DFT results

At the ωB97X-D3(BJ) level, the gas-phase protolysis Ti(CH3)2Cp2 + N2H4 → Ti(NH2NH)(CH3)Cp2 + CH4 shows a Ti-N distance (new bond, first product) of 1.93 Å, a Mayer bond order between the newly bonded Ti and N atoms in the first product of 1.16, a charge on Ti in the first product from Hirshfeld population analysis of 0.34 e, an interatomic distance R(H-C) of the newly created bond in the second product of 1.10 Å and a BO_Mayer(H–C) of the new bond in product 2 of 1.00.

At the r2SCAN level, the Ti_Ru + N_i defect complex in Ru in P6<sub>3</sub>/mmc, #194 (supercell size: 96 sites) shows a Ti–N interatomic distance (most energetically favourable geometry identified) of 1.98 Å.

At the ωB97X-D3(BJ) level, the gas-phase protolysis Ti(N(CH3)2)3Cp + HI → Ti(N(CH3)2)2CpI + HN(CH3)2 shows a r(Ti–N) of the reacting bond in the first reactant of 1.91 Å, a BO_Mayer(Ti–N) of the reacting bond in reactant 1 of 1.00, a Hirshfeld atomic charge on titanium in reactant 1 of 0.44 e, a d(H–I) of the reacting bond in the second reactant of 1.61 Å and a MBO of the reacting H–I bond in reactant 2 of 0.99.